DFT results

Calculations on tetragonal InBN2 in P-4m2 (+1% biaxial strain in the (001) plane) with PBE yield an energy relative to the unstrained cell of 2.127 meV/atom and a mean in-plane stress, positive in tension of 3.248 GPa. With WC, we obtain for trigonal GaSrGeH in P3m1 (+1.5% biaxial strain in the (0001) plane, other dimensions held) an energy relative to the unstrained cell of 3.812 meV/atom and a mean in-plane stress, positive in tension of 2.421 GPa.